Computed values

We ran r2SCAN on the (10-10) surface of Gd3ZnAlS7 (P63) and found that its surface energy γ is 0.56 J/m2.

When Zr₃Mn₄Ge₄ (No. 71) is calculated with r2SCAN, the compression modulus is 110 GPa.

We ran r2SCAN+rVV10 on La₃PbN (No. 221) and found that its V/N is 26.6 Å^3/atom.

We ran r2SCAN+U on Li₄Ni₃Mn₅O₁₆ (No. 10) (remark: the magnetic order is undecided) and found that its net magnetic moment μ is 0.54 μB/atom.

When Zr2NiSi (P21/m) is calculated with r2SCAN, the formation energy per atom is -0.73 eV/atom.

When the (1 1 3) MnFeGa surface (No. 62) is calculated with r2SCAN, the work function is 4.32 eV.

We ran strained cells' stresses (r2SCAN+rVV10) on MgGa₂SnN₄ (No. 7) (temperature: 900, bands: hse06, carriers: electrons, doping: 19) and found that its longitudinal elastic stiffness given to AMSET is 280 GPa.

We ran r2SCAN on ZnRuO4 (P2/c) and found that its V/N is 10.6 Å^3/atom.

We ran HSE06 on AlI₃Cl₄ (No. 31) and found that its calculated bandgap is 2.12 eV.

When the (1 0 1) Ta₄Ir₅ surface (No. 139) is calculated with r2SCAN, the work function is 4.50 eV.

We ran r2SCAN on Ti2Nb3B6 (Cmmm) and found that its 300 K resistivity of 8-nm-wide square nanowires from r2SCAN, corrected for spin-orbit interaction where applicable is 25.1 uOhm cm, its Drude relaxation time at 300 K (r2SCAN, with any spin-orbit correction) is 31.1 fs, its ρ_ph(77 K) from Ziman's formula (r2SCAN, with any SOC correction) is 0.60 uOhm cm, its unscreened free-carrier plasma energy (r2SCAN meta-GGA, any SOC correction included) is 3.64 eV, its temperature coefficient of the phonon-limited resistivity at 300 K (r2SCAN, with any spin-orbit correction) is 0.489 % per K and its resistivity anisotropy ρ_max/ρ_min (r2SCAN, with any spin-orbit correction) is 2.17.

When TaNiGe (No. 62) is calculated with r2SCAN, the density is 12.37 g/cm³, the energy above the convex hull of competing phases is -77 meV atom⁻¹, the cohesive energy E_c is 5.95 eV/atom and the DOS at E_F is 0.45 per eV per atom.